formula & space group & system & measured & functional & remark & result \\
\hline
ScCoRh & Imma & - & - & LDA & - & magnetic moment per atom 0.07 μB/atom \\
R-MnO$_2$ (001) surface & - & film 4.6 angstroms in thickness & MnO2 (β, P42/mnm): electron affinity = 5.29 eV (pyrolytic, high vacuum after heat treatment) & PBEsol & not the ground state & conduction band minimum below the vacuum level 5.92 eV \\
In$_5$P$_2$As$_2$Sb (100) surface & I$\bar{4}$m2, tetragonal & film 6.4 angstroms in thickness & - & revTPSS & - & VBM depth below vacuum 4.68 eV \\
TlGeF$_3$ & P2$_1$/m, monoclinic & 2D sheet, number of layers: 2 & - & rev-vdW-DF2 & - & cleavage energy E$_{cl}$ 0.25 J/m² \\